Calculated properties

At the level of a mean-field microkinetic model on rev-vdW-DF2 (worse than guessing on published processes), thermal ALD of Rh on Rh(111) from [RhCl(CO)2]2, then HCOOH (doses: 10 Pa for 2 s then 100 Pa for 10 s, with 5 s purges) (remark: this model missed its lab check; the model has no sink for the precursor's carbon, so any that stays limits growth; rests on which adsorbates are assumed to crowd each other; near this end, growth may be false, as it's under a layer whose volatility is assumed) shows a low-temperature edge of the ALD window for temperatures scanned from 50 to 400 °C of 125 °C.